Relaxed structures from a DFT study of Re on In's site in InAl3P4 (P-43m)

They can include metastable forms and reference structures, such as a clean host or a free molecule. Learned potentials proposed many of the starting structures, and made any amorphous part.

A periodic cell (Al18In5P24Re, charge +4), relaxed in r2SCAN with forces of up to 0.21 eV/Å left:
48
Lattice="-5.5794 -5.5794 5.5794 -5.5794 5.5794 5.5794 -5.5794 0 -11.1589" pbc="T T T"
P -6.885 -1.295 -9.847
Al -8.408 0.112 -8.324
P -7.048 1.485 -6.992
Al -8.314 -2.753 -5.658
Re -11.154 -5.552 -5.574
In -5.59 -0.01 -5.539
Al -8.341 2.776 -5.476
P -9.836 -4.227 -4.255
P -7.049 -1.489 -4.117
P -9.699 1.429 -4.121
Al -2.838 -0.066 -2.822
Al -8.353 -0.031 -2.776
Al -11.048 2.77 -2.76
Al -5.586 2.764 -2.78
Al -11.234 -2.754 -2.746
P -7.041 -4.126 -1.489
P -9.676 -1.506 -1.48
P -7.049 1.446 -1.453
P -12.58 1.483 -1.483
P -4.154 -1.439 -1.445
P -9.703 4.159 -1.443
Al -8.37 -2.84 -0.002
In -11.104 -0.011 -0.034
In -5.628 -0.015 0.021
Al -8.366 2.775 -0.001
P -12.575 -1.433 1.439
P -9.687 1.446 1.447
P -7.031 4.165 1.431
P -9.697 -4.127 1.483
P -7.06 -1.505 1.473
P -4.164 1.482 1.477
Al -5.503 -2.756 2.738
Al -13.898 -0.066 2.81
Al -8.383 -0.029 2.771
Al -11.155 2.763 2.769
Al -5.687 2.775 2.751
P -9.685 -1.493 4.109
P -4.099 -1.447 4.098
P -7.034 1.43 4.116
P -6.904 -4.237 4.265
In -11.141 -0.008 5.527
Al -8.392 2.771 5.473
In -5.573 0.006 5.571
Al -8.424 -2.751 5.654
P -7.053 -1.436 7.05
P -9.689 1.482 6.992
Al -8.324 0.11 8.313
P -9.859 -1.296 9.843

A periodic cell (Al18In5P24Re, charge +2, atomic moments summing to 1.6 μB), relaxed in r2SCAN with forces of up to 0.26 eV/Å left:
48
Lattice="-5.5794 -5.5794 5.5794 -5.5794 5.5794 5.5794 -5.5794 0 -11.1589" pbc="T T T"
Al -8.376 0.079 -8.351
P -7.048 1.485 -6.999
Al -8.35 -2.773 -5.642
In -5.585 -0.006 -5.551
Al -8.366 2.799 -5.507
P -9.81 -4.219 -4.232
P -7.056 -1.484 -4.128
P -9.696 1.436 -4.118
Al -11.214 -2.775 -2.777
Al -2.806 -0.051 -2.8
Al -8.359 -0.021 -2.782
Al -11.087 2.802 -2.794
Al -5.575 2.771 -2.778
P -7.047 -4.131 -1.485
P -9.691 -1.497 -1.48
P -4.153 -1.449 -1.458
P -7.039 1.444 -1.452
P -12.591 1.488 -1.489
P -9.701 4.141 -1.443
Al -8.367 -2.82 -0.003
In -11.131 -0.003 -0.035
In -5.601 -0.003 0.023
Al -8.367 2.78 -0.002
P -1.356 -1.336 1.349
P -9.696 1.443 1.446
P -7.032 4.145 1.433
P -9.688 -4.13 1.477
P -7.042 -1.494 1.471
P -12.58 -1.445 1.45
P -4.15 1.488 1.485
Al -5.524 -2.776 2.768
Al -13.929 -0.051 2.792
Al -8.375 -0.02 2.776
Al -11.162 2.771 2.769
Al -5.652 2.803 2.787
P -9.675 -1.488 4.119
P -4.103 -1.439 4.098
P -7.039 1.435 4.115
P -6.93 -4.221 4.229
In -11.145 -0.007 5.54
Al -8.369 2.798 5.504
Re -5.58 -5.568 5.579
Al -8.385 -2.773 5.638
In -5.575 0.009 5.574
P -9.689 1.484 6.997
P -7.052 -1.43 7.053
Al -8.36 0.079 8.345
P -9.808 -1.336 9.809

A periodic cell (Al18In5P24Re), relaxed in r2SCAN with forces of up to 0.18 eV/Å left:
48
Lattice="-5.5794 -5.5794 5.5794 -5.5794 5.5794 5.5794 -5.5794 0 -11.1589" pbc="T T T"
Al -8.34 0.036 -8.386
P -7.035 1.487 -7.025
Al -8.379 -2.793 -5.612
In -11.146 0.013 -5.589
In -5.575 0.006 -5.581
Al -8.38 2.827 -5.571
P -9.801 -4.217 -4.242
P -7.046 -1.464 -4.139
P -9.691 1.464 -4.129
Al -11.168 -2.795 -2.82
Al -8.36 0.002 -2.799
Al -2.764 -0.001 -2.778
Al -11.136 2.83 -2.824
P -7.041 -4.122 -1.482
P -9.692 -1.471 -1.483
P -4.129 -1.445 -1.469
P -12.599 1.49 -1.49
P -7.026 1.457 -1.457
P -9.69 4.139 -1.463
P -15.377 -1.332 -1.358
Al -8.361 -2.794 -0.009
In -11.152 0.006 -0.038
In -5.569 0.007 0.015
Al -8.36 2.801 -0.008
P -1.35 -1.33 1.341
P -12.591 -1.445 1.449
P -9.696 1.455 1.439
P -7.026 4.145 1.441
P -9.682 -4.122 1.463
P -7.028 -1.47 1.463
P -4.125 1.488 1.473
Al -11.144 -2.786 2.789
Al -5.555 -2.798 2.8
Al -13.955 -0.002 2.757
Al -8.36 0.002 2.78
Al -11.157 2.792 2.772
Al -5.589 2.829 2.806
P -9.67 -1.467 4.119
P -4.1 -1.435 4.098
P -7.029 1.46 4.116
P -6.924 -4.218 4.227
Re -5.571 -5.562 5.571
Al -8.341 -2.794 5.596
In -11.139 0.007 5.556
Al -8.342 2.826 5.554
P -7.04 -1.429 7.041
P -9.685 1.486 7.01
Al -8.381 0.036 8.37

A periodic cell (Al18In5P24Re, charge -2), relaxed in r2SCAN with forces of up to 0.14 eV/Å left:
48
Lattice="-5.5794 -5.5794 5.5794 -5.5794 5.5794 5.5794 -5.5794 0 -11.1589" pbc="T T T"
P -7.042 1.465 -7.072
P -9.689 -1.468 -7.034
Al -8.383 -2.845 -5.587
In -11.145 0.002 -5.591
In -5.574 0.02 -5.606
Al -8.35 2.844 -5.625
P -9.792 -4.272 -4.305
P -7.045 -1.444 -4.154
P -9.678 1.494 -4.158
Al -11.14 -2.86 -2.889
Al -11.157 2.861 -2.863
Al -5.592 -2.769 -2.806
Al -13.918 0.007 -2.776
Al -8.367 0.022 -2.817
Al -2.772 0.033 -2.723
P -7.04 -4.115 -1.475
P -9.691 -1.476 -1.505
P -4.153 -1.444 -1.455
P -12.573 1.493 -1.5
P -7.032 1.474 -1.46
P -9.676 4.155 -1.492
P -15.288 -1.306 -1.383
In -11.129 0.014 -0.054
Al -8.359 -2.769 -0.007
In -5.59 0.012 0.029
Al -8.362 2.828 -0.008
P -12.569 -1.44 1.433
P -1.422 -1.299 1.363
P -9.692 1.471 1.444
P -9.681 -4.114 1.461
P -7.029 -1.471 1.489
P -4.156 1.491 1.484
P -7.044 4.162 1.469
Al -13.949 0.033 2.706
Al -11.135 -2.766 2.786
Al -8.353 0.025 2.803
Al -2.803 0.003 2.756
Al -5.568 2.865 2.845
Al -5.581 -2.86 2.868
P -9.674 -1.45 4.133
P -7.04 1.495 4.145
P -6.939 -4.262 4.288
Al -8.341 -2.841 5.577
In -11.14 0.019 5.581
Al -8.367 2.851 5.612
Re -5.57 5.505 5.563
P -7.027 -1.46 7.013
P -9.677 1.468 7.054

A periodic cell (Al18In5P24Re, charge -2, atomic moments summing to 0.9 μB), relaxed in r2SCAN with forces of up to 0.10 eV/Å left:
48
Lattice="-5.5794 -5.5794 5.5794 -5.5794 5.5794 5.5794 -5.5794 0 -11.1589" pbc="T T T"
P -7.068 1.471 -7.032
Al -8.415 -2.862 -5.58
In -5.601 0.006 -5.598
Al -8.403 2.862 -5.607
P -9.783 -4.275 -4.208
P -12.602 -1.478 -4.129
P -7.061 -1.469 -4.145
P -9.706 1.486 -4.135
Al -11.145 -2.863 -2.836
Al -5.592 -2.781 -2.792
Al -13.95 -0.02 -2.786
Al -8.378 0.012 -2.812
Al -2.769 0.017 -2.778
Al -11.184 2.86 -2.836
P -9.699 -1.469 -1.484
P -4.129 -1.449 -1.471
P -12.601 1.467 -1.489
P -7.034 1.456 -1.456
P -9.697 4.128 -1.457
P -7.029 -4.124 -1.448
Al -8.367 -2.782 0
In -11.164 -0.004 -0.03
In -5.571 -0.001 0.021
Al -8.369 2.8 -0.001
P -9.709 -4.124 1.446
P -1.381 -1.299 1.374
P -7.037 4.133 1.448
P -7.033 -1.466 1.48
P -12.607 -1.446 1.465
P -9.707 1.455 1.452
P -4.135 1.467 1.484
Al -5.59 -2.865 2.829
Al -11.147 -2.78 2.786
Al -13.967 0.018 2.773
Al -8.358 0.014 2.806
Al -2.784 -0.021 2.779
Al -5.556 2.861 2.83
P -9.672 -1.472 4.135
P -4.129 -1.484 4.119
P -7.03 1.485 4.132
P -6.955 -4.276 4.202
Al -8.319 -2.86 5.574
In -11.131 0.004 5.585
In -5.574 -0.01 5.574
Al -8.333 2.86 5.604
P -9.668 1.469 7.025
P -9.775 -1.3 9.776
Re -11.156 -0.001 11.154

A periodic cell (Al18In5P24Re, charge -4), relaxed in r2SCAN with forces of up to 0.11 eV/Å left:
48
Lattice="-5.5794 -5.5794 5.5794 -5.5794 5.5794 5.5794 -5.5794 0 -11.1589" pbc="T T T"
P -7.084 1.465 -7.04
Al -8.429 -2.899 -5.566
In -5.614 0.02 -5.597
Al -8.408 2.886 -5.619
P -9.789 -4.316 -4.214
P -12.597 -1.51 -4.135
P -7.075 -1.461 -4.143
P -9.713 1.503 -4.144
Al -11.137 -2.898 -2.849
Al -5.599 -2.769 -2.79
Al -13.941 -0.05 -2.785
Al -8.391 0.033 -2.821
Al -2.763 0.03 -2.773
Al -11.194 2.885 -2.842
P -9.699 -1.465 -1.491
P -4.132 -1.44 -1.473
P -12.605 1.458 -1.499
P -7.036 1.47 -1.457
P -9.697 4.137 -1.453
P -7.025 -4.107 -1.438
P -15.342 -1.278 -1.394
Al -8.364 -2.762 0.004
In -11.163 0 -0.037
In -5.572 0.007 0.025
Al -8.371 2.804 0.001
P -9.717 -4.106 1.44
P -1.393 -1.281 1.385
P -7.038 4.14 1.445
P -7.029 -1.459 1.49
P -12.605 -1.438 1.466
P -9.71 1.467 1.454
P -4.133 1.459 1.492
Al -5.595 -2.904 2.84
Al -11.145 -2.768 2.785
Al -2.791 -0.051 2.776
Al -13.973 0.031 2.767
Al -8.345 0.037 2.814
Al -5.548 2.884 2.838
P -9.66 -1.464 4.131
P -4.128 -1.519 4.12
P -7.024 1.502 4.144
P -6.945 -4.316 4.204
Al -8.304 -2.896 5.56
In -11.12 0.015 5.586
In -5.572 -0.038 5.57
Al -8.329 2.885 5.615
Re -5.578 5.55 5.577
P -9.65 1.461 7.032

A periodic cell (Al18In5P24Re, charge -4, atomic moments summing to 1 μB), relaxed in r2SCAN with forces of up to 0.12 eV/Å left:
48
Lattice="-5.5794 -5.5794 5.5794 -5.5794 5.5794 5.5794 -5.5794 0 -11.1589" pbc="T T T"
P -7.041 1.459 -7.047
Al -8.44 -2.86 -5.556
In -5.575 0.011 -5.594
Al -8.411 2.835 -5.63
P -9.826 -4.264 -4.259
P -7.051 -1.448 -4.142
P -9.706 1.48 -4.135
Al -11.132 -2.865 -2.872
Al -5.59 -2.759 -2.791
Al -13.979 -0.018 -2.757
Al -8.382 0.015 -2.808
Al -11.203 2.845 -2.849
Al -2.731 0.039 -2.725
P -7.047 -4.111 -1.464
P -9.709 -1.461 -1.476
P -4.115 -1.458 -1.458
P -12.623 1.466 -1.471
P -7.032 1.467 -1.457
P -9.697 4.126 -1.477
P -15.335 -1.345 -1.394
Al -8.363 -2.751 0.001
In -11.175 -0.004 -0.027
In -5.56 -0.003 0.012
Al -8.37 2.817 -0.001
P -1.393 -1.336 1.379
P -9.689 -4.109 1.462
P -12.621 -1.452 1.451
P -7.019 -1.455 1.474
P -9.709 1.463 1.451
P -4.121 1.464 1.467
P -7.039 4.131 1.467
Al -14.006 0.04 2.721
Al -2.755 -0.02 2.75
Al -11.151 -2.758 2.781
Al -8.354 0.015 2.802
Al -5.541 2.844 2.844
Al -5.601 -2.869 2.869
P -9.685 -1.453 4.132
P -4.113 -1.474 4.112
P -7.035 1.479 4.136
P -6.913 -4.261 4.253
Al -8.297 -2.856 5.553
In -11.154 0.009 5.584
In -5.572 -0.022 5.571
Al -8.327 2.838 5.63
Re -5.575 5.504 5.571
P -7.035 -1.465 7.035
P -9.695 1.459 7.046

A periodic cell (Al18In5P24Re, charge -3, atomic moments summing to 0.4 μB), relaxed in r2SCAN with forces of up to 0.13 eV/Å left:
48
Lattice="-5.5794 -5.5794 5.5794 -5.5794 5.5794 5.5794 -5.5794 0 -11.1589" pbc="T T T"
P -9.697 -1.48 -7.037
P -7.058 1.482 -7.046
Al -8.413 -2.87 -5.578
In -11.141 0 -5.591
In -5.591 0.026 -5.6
Al -8.384 2.881 -5.622
Re -11.145 5.531 -5.587
P -9.789 -4.285 -4.245
P -7.059 -1.446 -4.151
P -12.586 -1.475 -4.142
P -9.692 1.511 -4.145
Al -11.129 -2.874 -2.864
Al -5.587 -2.75 -2.797
Al -13.926 -0.008 -2.794
Al -8.37 0.037 -2.818
Al -2.751 0.049 -2.762
Al -11.176 2.883 -2.846
P -7.021 -4.099 -1.456
P -9.689 -1.457 -1.498
P -4.122 -1.43 -1.471
P -12.588 1.481 -1.499
P -7.02 1.484 -1.465
P -9.682 4.152 -1.469
P -15.311 -1.277 -1.407
Al -8.352 -2.747 -0.004
In -11.142 0.016 -0.043
In -5.563 0.02 0.021
Al -8.357 2.827 -0.007
P -9.692 -4.1 1.442
P -1.399 -1.279 1.389
P -9.694 1.482 1.449
P -7.012 -1.451 1.483
P -12.584 -1.426 1.454
P -4.124 1.482 1.485
P -7.031 4.157 1.45
Al -13.959 0.046 2.747
Al -5.577 -2.877 2.846
Al -11.125 -2.749 2.782
Al -8.339 0.038 2.8
Al -2.78 -0.008 2.776
Al -5.54 2.885 2.831
P -9.648 -1.45 4.132
P -7.02 1.51 4.134
P -6.917 -4.285 4.226
Al -8.294 -2.87 5.562
In -11.119 0.023 5.577
Al -8.328 2.878 5.61
P -9.653 1.476 7.028

A periodic cell (Al18In5P24Re, charge -3, atomic moments summing to 1.3 μB), relaxed in r2SCAN:
48
Lattice="-5.5794 -5.5794 5.5794 -5.5794 5.5794 5.5794 -5.5794 0 -11.1589" pbc="T T T"
Al -8.31 -0.019 -8.426
P -7.03 1.472 -7.052
Al -8.421 -2.826 -5.571
In -5.567 0.02 -5.607
Al -8.409 2.837 -5.635
P -9.8 -4.215 -4.241
P -12.614 -1.443 -4.122
P -7.033 -1.441 -4.147
P -9.694 1.473 -4.135
Al -11.131 -2.829 -2.862
Al -11.195 2.839 -2.851
Al -5.58 -2.764 -2.792
Al -8.369 0.015 -2.808
Al -2.72 0.04 -2.739
P -7.041 -4.113 -1.468
P -4.098 -1.455 -1.468
P -9.702 -1.449 -1.472
P -12.618 1.472 -1.472
P -7.023 1.47 -1.46
P -9.692 4.127 -1.482
Al -8.36 -2.763 -0.005
In -11.176 0.006 -0.024
In -5.544 0.005 0
Al -8.363 2.816 -0.007
P -1.348 -1.339 1.349
P -12.62 -1.451 1.448
P -9.703 1.469 1.446
P -9.684 -4.112 1.456
P -7.017 -1.445 1.457
P -4.107 1.47 1.453
P -7.028 4.13 1.46
Al -14 0.041 2.721
Al -11.147 -2.764 2.775
Al -5.588 -2.831 2.843
Al -8.353 0.018 2.792
Al -5.529 2.838 2.832
P -9.687 -1.445 4.125
P -4.1 -1.448 4.1
P -7.027 1.474 4.121
P -6.923 -4.213 4.222
Al -8.3 -2.825 5.554
In -11.15 0.018 5.585
In -5.566 -0.012 5.567
Al -8.312 2.838 5.62
P -9.69 1.472 7.035
Al -8.409 -0.019 8.406
P -9.789 -1.344 9.788
Re -11.148 0.004 11.146

A periodic cell (Al18In5P24Re, charge -1, atomic moments summing to 0.5 μB), relaxed in r2SCAN with forces of up to 0.14 eV/Å left:
48
Lattice="-5.5794 -5.5794 5.5794 -5.5794 5.5794 5.5794 -5.5794 0 -11.1589" pbc="T T T"
P -7.037 1.481 -7.041
Al -8.393 -2.824 -5.595
In -5.576 0.013 -5.591
Al -8.37 2.841 -5.6
P -9.812 -4.248 -4.276
P -7.049 -1.455 -4.148
P -9.693 1.485 -4.142
Al -11.148 -2.83 -2.853
Al -5.583 -2.777 -2.808
Al -13.934 0.021 -2.8
Al -8.368 0.014 -2.811
Al -2.758 0.021 -2.751
Al -11.157 2.851 -2.838
P -7.042 -4.119 -1.483
P -9.692 -1.471 -1.491
P -4.135 -1.445 -1.465
P -12.593 1.492 -1.496
P -7.029 1.462 -1.458
P -9.685 4.146 -1.474
P -15.312 -1.315 -1.398
Al -8.359 -2.782 -0.008
In -11.148 0.01 -0.045
In -5.57 0.011 0.022
Al -8.36 2.813 -0.007
P -12.585 -1.441 1.447
P -1.407 -1.308 1.378
P -9.694 1.46 1.441
P -9.68 -4.119 1.464
P -7.026 -1.467 1.473
P -4.131 1.49 1.479
P -7.034 4.152 1.453
Al -13.965 0.02 2.732
Al -11.139 -2.777 2.789
Al -5.575 -2.832 2.834
Al -8.352 0.016 2.793
Al -2.786 0.02 2.783
Al -5.568 2.851 2.819
P -9.67 -1.458 4.126
P -4.115 -1.453 4.116
P -7.029 1.485 4.128
P -6.915 -4.247 4.261
Al -8.329 -2.822 5.581
In -11.14 0.014 5.567
In -5.568 0.007 5.569
Al -8.351 2.841 5.586
Re -5.569 5.518 5.567
P -7.025 -1.447 7.023
P -9.684 1.481 7.025

A periodic cell (Al18In5P24Re, charge +1, atomic moments summing to 0.8 μB), relaxed in r2SCAN with forces of up to 0.18 eV/Å left:
48
Lattice="-5.5794 -5.5794 5.5794 -5.5794 5.5794 5.5794 -5.5794 0 -11.1589" pbc="T T T"
Al -8.356 0.049 -8.368
P -7.041 1.473 -7.008
P -9.806 4.227 -6.916
Al -8.363 -2.785 -5.625
In -5.576 -0.002 -5.558
Al -8.373 2.806 -5.538
P -9.806 -4.212 -4.248
P -7.053 -1.472 -4.135
P -12.628 -1.438 -4.104
P -9.698 1.448 -4.119
Al -11.191 -2.798 -2.792
Al -8.362 -0.012 -2.788
Al -2.781 -0.031 -2.782
Al -11.119 2.814 -2.805
Al -5.573 2.781 -2.779
P -7.054 -4.127 -1.489
P -9.694 -1.487 -1.479
P -4.142 -1.452 -1.462
P -7.034 1.446 -1.45
P -12.601 1.48 -1.489
P -9.7 4.134 -1.448
Al -8.367 -2.809 -0.003
In -11.146 -0.004 -0.035
In -5.586 -0.004 0.024
Al -8.367 2.785 -0.002
P -9.701 1.445 1.444
P -7.033 4.139 1.44
P -9.681 -4.127 1.481
P -7.039 -1.484 1.471
P -12.591 -1.447 1.454
P -4.139 1.481 1.485
Al -5.547 -2.8 2.784
Al -13.955 -0.032 2.775
Al -8.372 -0.011 2.781
Al -11.164 2.781 2.769
Al -5.62 2.816 2.8
P -9.681 -1.475 4.124
P -4.107 -1.445 4.095
P -7.037 1.447 4.116
P -6.934 -4.212 4.246
In -11.154 -0.002 5.546
Al -8.362 2.804 5.535
Re -5.58 -5.569 5.578
Al -8.373 -2.785 5.62
In -5.575 0.007 5.575
P -6.935 4.227 6.916
P -9.695 1.471 7.005
Al -8.38 0.048 8.362

A periodic cell (Al18In5P24Re, charge +3, atomic moments summing to 0.8 μB), relaxed in r2SCAN with forces of up to 0.21 eV/Å left:
48
Lattice="-5.5794 -5.5794 5.5794 -5.5794 5.5794 5.5794 -5.5794 0 -11.1589" pbc="T T T"
P -7.045 1.477 -7.008
Al -8.319 -2.777 -5.66
In -5.582 -0.009 -5.554
Al -8.339 2.79 -5.502
P -9.842 -4.219 -4.249
P -12.457 4.242 -4.25
P -7.053 -1.488 -4.134
P -9.689 1.435 -4.133
Al -11.213 -2.768 -2.763
Al -2.82 -0.061 -2.813
Al -8.351 -0.023 -2.786
Al -11.061 2.789 -2.788
Al -5.57 2.768 -2.785
P -7.04 -4.131 -1.494
P -9.68 -1.498 -1.485
P -4.156 -1.448 -1.461
P -7.037 1.45 -1.464
P -12.569 1.476 -1.495
P -9.693 4.153 -1.451
Al -8.36 -2.824 -0.01
In -11.108 -0.007 -0.036
In -5.612 -0.007 0.008
Al -8.363 2.78 -0.011
P -12.566 -1.442 1.438
P -9.688 1.449 1.443
P -7.032 4.157 1.425
P -9.684 -4.128 1.472
P -7.038 -1.496 1.464
P -4.16 1.479 1.475
Al -5.51 -2.772 2.741
Al -13.905 -0.06 2.79
Al -8.373 -0.023 2.763
Al -2.814 0.088 2.807
Al -11.158 2.767 2.761
Al -5.67 2.79 2.763
P -9.669 -1.491 4.11
P -4.094 -1.455 4.092
P -7.035 1.435 4.114
P -6.887 -4.219 4.232
P -4.278 4.242 4.236
In -11.137 -0.01 5.528
Al -8.383 2.789 5.485
Re -5.575 -5.563 5.571
Al -8.404 -2.775 5.642
In -5.567 0.007 5.564
P -7.046 -1.444 7.043
P -9.68 1.472 6.992
Al -8.329 0.086 8.33

A periodic cell (Al36In11P48Re, charge +2, atomic moments summing to 1.6 μB), relaxed in r2SCAN:
96
Lattice="5.5794 11.1589 5.5794 5.5794 5.5794 -11.1589 -5.5794 11.1589 -5.5794" pbc="T T T"
Re 0.003 16.738 -16.733
P 1.337 18.087 -15.398
Al 2.809 11.144 -13.927
Al 0.061 13.949 -13.941
P 4.12 12.63 -12.617
P 1.455 15.293 -12.592
P 4.104 18.199 -12.633
P 4.113 23.757 -12.622
In 0.001 11.176 -11.152
In 5.58 11.195 -11.156
Al 2.783 19.52 -11.157
In 5.578 22.31 -11.159
Al 2.784 8.382 -11.089
Al 2.8 13.953 -11.144
In 0.004 16.757 -11.138
P 4.126 9.737 -9.701
P 1.455 12.626 -9.697
P 7.04 12.631 -9.696
P -1.45 15.294 -9.703
P 4.125 15.297 -9.698
P 1.459 18.204 -9.689
P 7.057 18.205 -9.68
P 4.13 20.853 -9.709
Al 2.781 5.648 -8.363
Al 5.521 8.381 -8.363
Al -2.785 11.228 -8.376
Al 2.781 11.177 -8.354
Al 0.014 13.975 -8.368
Al 5.568 13.951 -8.372
Al 2.787 16.745 -8.359
Al 8.36 16.695 -8.375
Al 5.577 19.525 -8.356
Al 2.804 22.318 -8.384
Al -0.019 8.399 -8.346
P 7.032 9.677 -7.059
P 4.132 23.798 -7.064
P 4.118 7.047 -7.015
P 1.455 9.714 -7.027
P -1.438 12.627 -7.039
P 4.118 12.63 -7.03
P 1.451 15.306 -7.015
P 7.014 15.298 -7.031
P 4.105 18.215 -7.025
P 7.053 20.838 -7.016
P 1.459 20.884 -7.041
P 9.827 18.084 -6.91
Al 2.811 2.819 -5.596
In 0.006 5.596 -5.577
Al 2.79 8.395 -5.563
In 0.019 11.178 -5.574
In 5.591 11.172 -5.598
Al -2.787 13.96 -5.636
Al 2.788 13.965 -5.572
Al 8.362 13.95 -5.636
In -0.021 16.752 -5.566
In 5.555 16.757 -5.579
Al 2.768 19.547 -5.574
Al -2.784 8.37 -5.517
P 9.817 15.402 -4.232
P 1.46 7.046 -4.122
P -1.434 9.714 -4.124
P 4.142 9.727 -4.127
P 1.468 12.625 -4.119
P 7.066 12.641 -4.132
P -1.481 15.256 -4.126
P 4.116 15.305 -4.118
P 1.445 18.221 -4.091
P 7.004 18.211 -4.111
P 4.092 20.883 -4.105
Al 0.068 2.803 -2.794
Al 2.803 5.597 -2.797
Al 0.013 8.373 -2.778
Al 5.584 8.385 -2.789
Al -2.779 11.112 -2.778
Al 2.797 11.165 -2.79
Al 0 13.941 -2.794
Al 5.582 13.967 -2.809
Al 2.772 16.739 -2.773
Al -0.06 19.529 -2.794
P 1.456 4.157 -1.452
P 4.126 7.051 -1.459
P 1.46 9.717 -1.453
P 4.131 12.635 -1.474
P 7.052 15.303 -1.485
P 1.449 15.273 -1.446
P 4.093 18.219 -1.445
P 1.342 20.981 -1.34
Al 2.785 8.372 -0.009
In 0.001 11.164 0.003
In 5.578 11.178 -0.024
Al 2.801 13.944 0
P 4.126 9.72 1.437
P 7.045 12.631 1.426
P 4.141 15.259 1.476
P 1.465 18.171 1.466
Al 2.772 5.565 2.773

A periodic cell (Al36In11P48Re), relaxed in r2SCAN:
96
Lattice="5.5794 11.1589 5.5794 5.5794 5.5794 -11.1589 -5.5794 11.1589 -5.5794" pbc="T T T"
Al 0.014 13.983 -13.974
P 1.456 15.292 -12.606
In -0.002 11.172 -11.157
Al 2.791 13.957 -11.156
In 0.001 16.755 -11.159
Al 2.79 19.532 -11.162
Al 2.814 8.353 -11.139
P 4.125 9.722 -9.703
P 1.458 12.627 -9.698
P -1.453 15.293 -9.707
P 4.124 15.295 -9.702
P 1.461 18.206 -9.698
P 4.127 20.867 -9.706
P 7.042 23.773 -9.694
Al 2.813 5.599 -8.395
Al -0.01 8.381 -8.364
Al 5.565 8.352 -8.395
Al 2.787 11.165 -8.366
Al 0.001 13.962 -8.367
Al 5.581 13.959 -8.37
Al 2.787 16.744 -8.363
Al 5.584 19.534 -8.366
Al 2.795 22.326 -8.373
Al -2.818 11.18 -8.346
P 7.029 9.686 -7.053
P 4.129 23.801 -7.06
P 4.117 7.05 -7.034
P 1.45 9.713 -7.033
P -1.456 12.629 -7.042
P 4.12 12.631 -7.039
P 1.451 15.297 -7.022
P 7.029 15.295 -7.032
P 4.113 18.213 -7.035
P 7.05 20.849 -7.021
P 1.457 20.876 -7.033
P 9.818 18.086 -6.917
Al 2.795 2.802 -5.589
In 0 5.593 -5.58
Al -2.816 8.402 -5.563
Al 2.791 8.383 -5.578
In -0.001 11.177 -5.579
In 5.593 11.175 -5.593
Al -2.816 13.931 -5.593
Al 2.791 13.959 -5.574
Al 8.397 13.983 -5.592
In -0.014 16.754 -5.566
In 5.575 16.756 -5.58
Al 2.781 19.539 -5.57
P -4.235 12.508 -4.234
P 9.822 15.407 -4.241
P 1.461 7.048 -4.121
P -1.448 9.714 -4.124
P 4.137 9.718 -4.129
P 1.46 12.627 -4.117
P 7.061 12.64 -4.132
P -1.475 15.266 -4.13
P 4.124 15.297 -4.121
P 1.445 18.22 -4.097
P 7.027 18.208 -4.117
P 4.103 20.88 -4.108
Al 0.018 2.772 -2.765
Al -2.786 5.572 -2.786
Al 2.792 5.585 -2.791
Al 0.001 8.378 -2.789
Al 5.584 8.38 -2.788
Al -2.811 11.153 -2.81
Al 2.796 11.164 -2.792
Al -0.005 13.953 -2.789
Al 5.587 13.96 -2.797
Al 2.784 16.747 -2.783
Al -0.015 19.563 -2.76
P 1.456 4.14 -1.456
P -1.463 7.046 -1.462
P 4.119 7.051 -1.459
P 1.456 9.716 -1.456
P -1.474 12.621 -1.473
P 4.122 12.632 -1.464
P 1.452 15.287 -1.451
P 7.049 15.3 -1.475
P -1.465 18.195 -1.464
P 4.097 18.222 -1.45
P 1.339 20.985 -1.335
Re 0.003 0.011 0.003
In 0 5.596 -0.001
Al 2.787 8.379 0.002
In 0 11.172 0.001
In 5.578 11.176 -0.002
Al 2.792 13.954 0.006
In -0.001 16.753 0
P 4.125 9.714 1.448
P 7.042 12.63 1.446
P 1.461 7.043 1.462
P 1.474 12.62 1.475
P 4.137 15.268 1.47
Al 2.786 5.572 2.787
Al 2.814 11.154 2.815
